Computed values

Crystal  System  Method  Remark  Lowest of the three principal elastic dipole components, charge +2, Fermi level pinned to the VBM (positive = lattice dilation) [eV]  Middle of the three eigenvalues of the elastic dipole P, charge state q = +2, Fermi level pinned at the VBM, P > 0 for expansion [eV]  Largest elastic dipole eigenvalue at charge +2, Fermi energy at the valence-band maximum (positive if the lattice expands) [eV]
4H-silicon carbide  C-site vacancy paired with a C-site vacancy (V(C)–V(C)), in its lowest form at each charge  DD-r²SCAN  not checked against measurements  -16.9  -5.7  14.5